1. L12 TiPd<sub>3</sub>, -3% biaxial strain parallel to (111), zero out-of-plane strain: LDA theoretical band gap 0.00 eV
2. monoclinic ordered GaSb<sub>0.6</sub>As<sub>0.4</sub> (No. 5): HSEsol theoretical band gap 0.79 eV
3. BaZnO2 (P4/nmm): HSE06 theoretical band gap 3.50 eV
4. B-Ta<sub>2</sub>O<sub>5</sub>: GW (G0W0 from r2SCAN) theoretical band gap 4.66 eV [measured: Ta2O5 (phase not stated): band gap = 4.1 eV (approximate value)]